{"compound": "LuInO2F2", "space_group": "Pc", "method": "SevenNet-0 (machine-learned potential)", "remark": "doubtful", "energy of mixing ΔE_mix (reference states: InOF and LuOF, both in space group P21/c) [meV per atom]": 17.20}